crystal	symmetry	case	method	result
magnesium germanium arsenide (MgGeAs₂)	I4̄2d	B_Ge	r²SCAN, against HSE06's band edges	deepest defect energy level (above the VBM or below the CBM, whichever is closer) 0.09 eV; boron acceptor ionization energy 0.09 eV
Cd₃BeSe₄	P4̄3m	As_Se	r²SCAN+rVV10, against HSE06's band edges	deepest defect energy level (above the VBM or below the CBM, whichever is closer) 1.04 eV; dopant acceptor level above the VBM 1.04 eV